Within DFT (PBEsol), diffusion of the pair of substitutional S and a vacancy on Co sites along the Σ5 (310)[001] symmetric tilt grain boundary in fluorite CoSi2 (remark: not checked against measurements; the defect's lowest form includes an antisite, and might come apart; a path might leave an antisite behind; a lower path may exist) is found to have a barrier height for diffusive migration along [13̄0] of 4.35 eV. Within r²SCAN+rVV10, a Si dopant on a Te site in Bi₃SbTe₆ in R3̄m (ordered alloy, 6c site with 3 Bi nearest neighbors at an average distance of 3.07 Å) is found to have a nearest-neighbour Si–Te distance, charge state +4 of 2.59 Å, a displacement of Si from the lattice site in charge state +4 of 2.22 Å, a nearest-neighbour Si–Te distance, charge state 0 of 2.65 Å and a displacement of Si from the lattice site in charge state 0 of 0.21 Å. An H atom (of a hydroxyl; nearest O at 0.983 and 1.71 Å; its O has Ga at 1.93 Å (which has 5 O), Zn at 2.02 Å (5 O), Zn at 2.14 Å (4 O)) at interstitial H (charge +1; as a hydroxyl; nearest metals Zn at 2.3 Å, Ga at 2.6 Å, Ga at 2.6 Å, Zn at 2.6 Å and Zn at 2.7 Å) in amorphous gallium zinc oxide with an atomic Ga:Zn ratio of 1:1 was studied in LAK on r²SCAN geometries (remark: such values missed their lab check, which had only other elements; a learned potential made the glass), where its ²H C_Q equals 0.225 MHz and its η (EFG) equals 0.06. Within HSE06 hybrid DFT, F on O's site next to Hf on Y's site in cubic Y2O3 in Ia-3 (charge -1, spin 1/2, on the Y site with 6 O at a mean 2.28 Å, about C1 symmetry, nucleus: O with 4 Y at 2.23 to 2.28 Å, 4.06 Å from the atom with the most spin) is found to have an a_iso(¹⁷O) of -14.0 MHz, an anisotropic ¹⁷O hyperfine coupling constant b (A∥ = a + 2b) of -3.28 MHz, an eQV_zz/h at the ¹⁷O nucleus of -0.82 MHz, a quadrupole asymmetry parameter of 0.76, a Voronoi spin population of the atom of 0.061 electrons and a l = 0 projected spin population in the atom's PAW sphere of 0.002 electrons. the reaction HfCpCl3* → Hf(cyclo[CCHCHCHCH])Cl3* + H* on Si-terminated HfSi(210) (axes b < c < a) was studied in r²SCAN+rVV10//rev-vdW-DF2 (remark: this method puts whole depositions too far uphill; an adsorbate's ring lies on the surface, and has nearly left its metal), where its reaction energy with each species adsorbed separately equals 0.12 eV. Within r2SCAN meta-GGA, a vacancy of S in zinc-blende ZnS in F-43m (net spin 0 μB at charge 0 and 1 μB at charge -1) (remark: such energies were too low in their lab check) is found to have a vertical defect-to-conduction-band transition energy, initial charge -1 of 1.00 eV and a vertical transition energy for radiative hole capture, initial charge state -1 of 1.71 eV. Within HSE06 (relaxed in HSE06), interstitial H in amorphous InGaZnO4 (cooled at 3 K/ps) (168-atom sample no. 6) (remark: a learned potential made the glass; the activation energy is too high, to judge by measurements) is found to have a long-range diffusion barrier relative to the most stable site, q = +1 of 1.31 eV. Within r2SCAN meta-GGA, the C-vacancy pair (C(As)–V(B)) in cubic BAs (charge -1, C3v symmetry, local vibrational mode: the highest of 5, 2-fold degenerate) (remark: the ground state's spin is unsure; another spin is lower in r2SCAN) is found to have a proportion of the vibrational mode's kinetic energy localised on the carbon of the defect of 0.61, a maximum kinetic energy distribution (KED) fraction among the 3 boron atoms 1.63 Å from the defect's carbon of 0.13, a fraction of the mode's kinetic energy on a B atom 1.63 Å from the defect's C atom (2nd largest fraction among 3 such atoms) of 0.13 and a mode KE fraction on one B at 1.63 Å from defect C (3rd highest of 3 values) of 0.13. Within RPBE on rescaled r²SCAN geometries, a suspended (111)-oriented film, 1.77 nm in thickness, of CoSi in P2₁3 (28 atomic layers thick, inequivalent surfaces, Co termination on top, cleaved 0.71 Å above the next Si plane) (remark: functionals differ widely on its moments) is found to have a density of states at the Fermi level of 0.351 states/(eV atom). Within ωB97M-V//ωB97X-D3(BJ), RuCl₂(CO)₃ + SiCl₂ → Ru(SiCl₃)Cl(CO)₃ (insertion, gas phase) (remark: this method missed its lab check on transition metals' reaction enthalpies) is found to have a heat of reaction ΔH at 298 K of -281.2 kJ mol⁻¹, a ΔrG(100 °C, 1 bar) of -211.4 kJ mol⁻¹, a ΔrG(200 °C, 1 bar) of -192.1 kJ mol⁻¹, a ΔrG(300 °C, 1 bar) of -172.8 kJ mol⁻¹ and a ΔrG(400 °C, 1 bar) of -153.6 kJ mol⁻¹. Within r²SCAN-D4//ωB97X-D3(BJ), the gas-phase silylation reaction SiBr₄ + SiHCl₃ → SiBr₃SiCl₃ + HBr (remark: not checked against measurements) is found to have an activation enthalpy at 298 K relative to the separated reactants on the singlet surface of 254.6 kJ mol⁻¹. Within r2SCAN meta-GGA, an O atom (bonded to 2 In and 1 Ga at 1.85 to 2.22 Å) in amorphous In-Ga oxide (In:Ga = 3:1) (defect-free, quenched sample 5) (remark: such values missed their lab check; a learned potential made the glass) is found to have a C_Q(¹⁷O) of 5.63 MHz and a η (EFG) of 0.53. Randomly distributed Ge_Al substitutional defects in AlRu in Pm3̄m (6.1 defects per 100 lattice sites, i.e. 12% of the Al sublattice, static lattice, directionally averaged) was studied in PBEsol + Kubo-Greenwood (remark: the extrapolation to zero broadening is over 20% unsure), where its residual resistivity ρ0 equals 2.3 μΩ·cm and its ρ_res/c (c = defect concentration) equals 0.38 μΩ cm per % of sites. A Pt dopant on a Ti site in rutile (TiO₂) (charge -1, spin 1/2, about D2h symmetry, nucleus: O with 2 Ti at 1.87 to 1.88 Å and 1 Pt at 2.08 Å, 2.08 Å from the atom with the most spin, mean of 2 alike) was studied in r²SCAN on HSE06 geometries (remark: in a test radical the isotropic part was over 25% off the all-electron value), where its a_iso(¹⁷O) equals -72.9 MHz and its anisotropic ¹⁷O hyperfine coupling constant b (A∥ = a + 2b) equals -2.98 MHz. Within r2SCAN meta-GGA, the 60 In atoms in In-Ga-Zn oxide (amorphous, 10:1:1 metal atomic ratio) (no defects, quench #6) (remark: not checked against measurements; a learned potential made the glass) is found to have an initial-state In 1s core-electron binding energy (CEBE) relative to the mean of all In atoms, averaged across the 25 with bonds to 5 O of 0.10 eV and an initial-state In 1s core-electron binding energy (CEBE) relative to the mean of all In atoms, averaged across the 32 with bonds to 6 O of -0.12 eV. Within DD-PBE0 on HSE06 geometries, a Ti dopant on a Mg site in MgO (charge 0, spin 1, about C2h symmetry, nucleus: Ti with 6 O at 2.14 to 2.19 Å, part of the defect and with the most spin) is found to have a Voronoi spin population of the atom of 1.692 electrons. Within r²SCAN ΔSCF on HSE06 geometries, a Ga atom (bonded to 1 O at 1.82 Å and 2 As at 2.37 to 2.38 Å; 0.0 Å from the defect's centre; 0.9 Å into the GaAs from the interface) at a Ga dangling bond (backed by two As and one O) (charge +1; 0.9 Å into the GaAs from the interface) in a stack of Al₂O₃/Ga-terminated GaAs(001) (remark: atoms' shifts narrowly missed their lab check; one small model of the interface) is found to have a defect-induced shift in the Ga 2p binding energy of the same atom of 0.96 eV. CH on Rh(100) was studied in RPBE//rev-vdW-DF2 (remark: the same calculation in rev-vdW-DF2 missed its lab check), where its formation energy relative to CH₄(g) and H₂(g) equals 0.75 eV. Within optB88-vdW//rev-vdW-DF2, the surface reaction SiCl₂CH₂CHCH₂_ads → SiClCH₂CHCH₂_ads + Cl_ads on NiSi(010) terminated by both Ni and Si atoms (axis convention b < a < c) (remark: the same calculation in rev-vdW-DF2 missed its lab check) is found to have an activation energy (Ea) relative to the adsorbed reactant state of 0.31 eV. The reaction Ge-O + CH3OH → Ge-OCH3 + H-O of one molecule with one Ge-O bond in amorphous phase of GeO₂ (scissile bond of 1.77 Å chosen to give a low-energy product, attacked Ge center 4-fold coordinated by O, departing O 2-fold by Ge with a bond angle of 111°) was studied in PBE0-D3(BJ) on r²SCAN+rVV10 geometries (remark: a learned potential made the glass; the attacked bond doesn't fully break), where its theoretical zone-center band gap of the transition-state supercell equals 5.79 eV and its theoretical cell bandgap at the Γ point after the reaction equals 5.17 eV. Within rev-vdW-DF2, Pd substituting for one Ir atom at a depth of 2.3 Å in Al/Ir-terminated IrAl(110) is found to have a vertical position of Pd above the clean surface's outermost atoms of -2.31 Å, a deviation of the palladium atom from the regular lattice position of 0.03 Å, a nearest Pd–Al separation of 2.58 Å, a nearest Pd–Ir separation of 2.97 Å, a Bader net atomic charge Q(Pd) of -1.16 e and a maximum host-atom displacement of 0.08 Å. P on Si's site next to interstitial N in 4H-SiC in P63mc (in its lowest form at each charge) was studied in HSE06 hybrid DFT (remark: not checked against measurements), where its V_rel (q = 0) equals 7.9 Å3, its slope of the defect formation energy versus biaxial strain in the (001) plane (tensile positive) for charge state 0 equals -336 meV/%, its strain sensitivity of the defect formation energy under [100] uniaxial tensile stress, signed minimum over orientations (q = 0) equals -217 meV/% and its rate of change of the formation energy with uniaxial-stress tensile strain along [100], q = 0, highest value over orientations equals 36 meV/%. Within r²SCAN+rVV10, the reaction Al(CH3)2* → AlCH3* + CH3* (decomposition of an adsorbed fragment; the group's CH3 moves to a surface Ga atom that is bonded to its site, and its Al atom bonds to a surface P atom that is two bonds from its site) at two bonded surface atoms (Ga-CH3 and P-Al(CH3)2) on otherwise adsorbate-free GaP(110) (cell area 1.25 nm²) (remark: the surface rearranged as it relaxed; charges from the smooth valence density) is found to have a QTAIM charge on the reacting P atom at the transition state of -1.24 e, a QTAIM charge on the reacting Ga atom at the transition state of 0.89 e, a QTAIM charge on the reacting Al atom at the transition state of 2.15 e and a QTAIM charge on the reacting C atom at the transition state of -0.36 e. A Ga atom (bonded to 4 O; 3.69 Å from the defect) at an O vacancy (charge 0; the missing O was bonded to 3 Ga; nearest metals Ga at 1.4 Å, Ga at 1.6 Å, Ga at 2.6 Å, Ga at 3.3 Å and Ga at 3.3 Å) in amorphous Ga-Zn oxide (Ga:Zn = 5:1) was studied in r2SCAN meta-GGA (remark: not checked against measurements; a learned potential made the glass; includes a lasting rearrangement of the glass; with the core hole its sign may differ), where its Ga 1s BE shift (initial state only) vs. mean Ga BE of the defect-free film equals 0.40 eV and its initial-state chemical shift of the Ga 1s XPS binding energy from the same atom's defect-free value equals 0.00 eV. The Be-vacancy pair (Be(B)–V(N)) in zincblende BN (in the q = 0 charge state) was studied in r2SCAN meta-GGA (remark: such values missed their lab check, which had only other elements), where its initial-state B 1s core-level binding-energy shift relative to the perfect crystal, averaged over 3 atoms 2.0 Å from the defect center equals 0.49 eV. aqueous-phase In–O bond scission by HF₂⁻ in the indium silicate model cluster [In(OH)₃-OSi(OH)₃]⁻ (3 additional explicit waters, etchant concentration 1 mol L⁻¹, via initial coordination of the entering ligand to the metal, not the lowest route located) was studied in ωB97M-V/SMD//B3LYP-D4 (remark: this method missed its lab check; continuum solvation is poor at so high a charge; the metal has fewer neighbors than in many solids, so may react far more easily than its film; the metal may hold too few waters; ωB97M-V's barriers on metals are below measured ones; forms with a further bridge, which can be much lower, were left out), where its largest free energy barrier at 25 °C measured from the reactants or any preceding minimum equals 26.5 kJ mol⁻¹. Within DFT-LDA, calcium-doped wurtzite ZnS (16.7% of cation sites) (zero stress, single Zn₄₀Ca₈S₄₈ SQS, lowest-energy unconstrained switching path found, 48 f.u. reversed) (remark: not checked against measurements) is found to have a barrier height for polarization switching of 62.2 meV per formula unit. Within RPBE ΔSCF on r²SCAN+rVV10 geometries, a surface Co atom (bonded to 9 Co, and to F of the adsorbate; 0.1 Å above the adsorbate-free surface's top heavy atom; one of 3 alike) beside reacted CF2 (split into CF (on Co) and F (on Co)) on clean (0001) surface of cobalt (at a coverage of 1.19/nm²) (remark: its lab check passed, but had no case like this; other products may be lower; about the mean of a spin-split line) is found to have a Co 2p3/2 binding energy shift relative to the substrate peak of -0.17 eV. An Os dopant on a N site in Ta₅N₆ in P6₃/mcm was studied in RPBE on r²SCAN geometries (remark: not checked against measurements), where its Os impurity formation energy, referenced to bulk Os and N₂ equals 4.90 eV. Within r²SCAN+rVV10, the band of the Hf-O stretch of O bonded to two Al and Hf (mixed with the Al-O stretch of O bonded to two Al and Hf; one mode per cell) at the reacting site after the step O-HfCl3* + H2O → O-HfCl2(OH)* + HCl (earlier: HfCl4 binds at O-H and loses Cl as HCl) on hydroxylated α-Al2O3(0001), with 15.3 bridging OH per nm² (1.4 nm² cell) (remark: not checked against measurements; the product may have lower forms) is found to have an out-of-plane IR intensity per cell of 100 km/mol. one H₂O molecule on unsupported graphene containing a single-hexagon pore of six vacant sites (at the physisorption minimum) was studied in r²SCAN+rVV10 (remark: the molecule can also react with the sheet), where its distance between the center of mass and the sheet midplane equals 1.67 Å, its lateral offset d∥ of the centre of mass relative to the defect centre equals 0.04 Å, its angle between the line from the molecule's O to the mean of its H and the normal that points away from the sheet equals 173 degrees, its Bader charge of the molecule equals -0.03 e, its minimum molecule–sheet distance d(H_mol–C_sheet) equals 2.47 Å and its longest O-H bond length in the molecule equals 0.969 Å. Within ωB97M-V//r²SCAN+rVV10, the reaction Sn(OH)4* → Sn vacancy + Sn(OH)4(g) at a top Sn atom (originally bonded to 6 F) on SnF₄(001) surface (1.65 nm² supercell) (remark: not checked against measurements; a state is an ion pair, not a neutral adsorbed molecule) is found to have an energy change on desorption of the etch product of 5.52 eV.